Computed values

Sc2ZrIn [Pmmm] / DFT (PBEsol) / lowest ω$_{opt}$(Γ) (< 0 if imaginary) 96.45 cm-1
cubic Cu$_{4}$PdYb [F$\bar{4}$3m, no. 216] / MACE-MPA-0 (machine-learned potential) / lowest ω$_{opt}$(Γ) (< 0 if imaginary) 72.33 cm-1
rhombohedral NiPd [R$\bar{3}$m, no. 166], at the lattice parameters of NiCu / DFT (r2SCAN) / lowest ω$_{opt}$(Γ) (< 0 if imaginary) 89.88 cm-1
LiYCl4 [C2/m], +2% uniaxial strain along [010], other dimensions held / r2SCAN+D3(BJ) / lowest ω$_{opt}$(Γ) (< 0 if imaginary) 70.13 cm-1